First-principles data

r2SCAN+rVV10 run on MnCo₂Sn (No. 123), neutral Co-on-Mn antisite defect (Co_Mn), relative to the pure elements, supercell of 32 atoms (remark: doubtful: it includes the strain energy of another functional's geometry) finished: formation energy E_f = 0.43 eV
PET-OMat-S (machine-learned potential) run on La₄RhPtTe₂ (No. 10), neutral La vacancy defect (Vac_La) (next to 2 Pt, 1 Rh and 3 Te), relative to the pure elements, supercell of 32 atoms finished: formation energy E_f = 3.18 eV
optB88-vdW run on Mo₁₂PtGe₃ (No. 47), neutral Mo vacancy defect (Vac_Mo) (site 3 of 5), relative to the pure elements, supercell of 32 atoms (remark: doubtful: it includes the strain energy of another functional's geometry) finished: formation energy E_f = 2.12 eV
HSE run on HFeO₂ (No. 1), neutral O vacancy defect (Vac_O) (site 3 of 4), relative to the pure elements, supercell of 32 atoms (remark: doubtful: it includes the strain energy of another functional's geometry) finished: formation energy E_f = 3.93 eV
MACE-MPA-0 (machine-learned potential) run on TaNb₁₄Sn (No. 123), neutral Nb vacancy defect (Vac_Nb) (site 4 of 5), relative to the pure elements, supercell of 32 atoms finished: formation energy E_f = 2.32 eV
SevenNet-l3i5 (machine-learned potential) run on PtCuAl₄ (No. 12), neutral Pt-on-Al antisite defect (Pt_Al) (next to 1 Cu and 3 Pt), relative to the pure elements, supercell of 36 atoms finished: formation energy E_f = 0.17 eV
r2SCAN+D3(BJ)-ATM run on MgScGa (No. 194), neutral Ga-on-Sc antisite defect (Ga_Sc), relative to the pure elements, supercell of 36 atoms finished: formation energy E_f = 1.95 eV
MACE-MPA-0 (machine-learned potential) run on Au2Sn3 (P63/mmc), neutral Sn vacancy (4-fold site), 40-atom cell, Sn-rich finished: formation energy E_f = 0.54 eV
GGA-PBEsol run on CaMgIn (P31m), neutral Ar interstitial, 27-atom cell, from the pure elements finished: formation energy E_f = 3.44 eV
r2SCAN+SOC run on Zr₃GeSi (No. 12), neutral Zr vacancy defect (Vac_Zr) (next to 2 Ge and 4 Si), relative to the pure elements, supercell of 30 atoms (remark: doubtful: it includes the strain energy of another functional's geometry) finished: formation energy E_f = 4.06 eV
vdW-DF-cx run on Ta3W2Fe (P4/mmm), neutral W vacancy, 24-atom cell, from the pure elements (remark: doubtful: it includes the strain energy of another functional's geometry) finished: formation energy E_f = 3.23 eV
r²SCAN run on Ru₃IrCu₂Al₆ (No. 123), neutral O at an interstitial site (Oᵢ), relative to the pure elements, supercell of 48 atoms finished: formation energy E_f = -2.20 eV